Formula; Space group; Functional; E_form [eV atom⁻¹]
NaCl-type yttrium monotelluride; -; r²SCAN+rVV10; -1.54
NbS3-HP; P21/m; r²SCAN+rVV10; -0.97
BiSbS3; Pnma, #62; HSE06+D3; -0.36
V2SiC; P63/mmc, #194; r2SCAN meta-GGA; -0.59
Mg2MnGa6; R-3m, #166; r2SCAN meta-GGA; -0.09
Ho3GaTe2; Immm, #71; r²SCAN+rVV10; -1.31
CrPt5; Cmmm, #65; r²SCAN+rVV10; -0.24
Zr8C4N3; P4332, #212; r²SCAN+rVV10; -1.45